DFT results

When random vacancies on the Al sublattice of cubic AlRh in Pm3̄m (2.8 defects per 100 lattice sites, i.e. 6% of the Al sublattice, static lattice, directionally averaged) is calculated with r2SCAN + Kubo-Greenwood on PBEsol geometries (remark: not checked against measurements; the extrapolation to zero broadening is over 20% unsure), the residual (zero-temperature) resistivity is 11.6 μΩ·cm and the ρ_res/c (c = defect concentration) is 4.1 μΩ cm per % of sites.